Computed values

Within PBEsol, PbZn2HgS4 in #121 (remark: doubtful: the cell and its end members may not have kept one structure) is found to have a ΔE_mix vs. I-42m PbHg3S4 and I-42m PbZn3S4 of 6.783 meV per atom.